With r²SCAN, we obtain for ZrVMn4 [R3m] a resistivity–mean free path product along the worst axis of 15.7 ×10⁻¹⁶ Ω m² and a transport spin polarization of 27 %.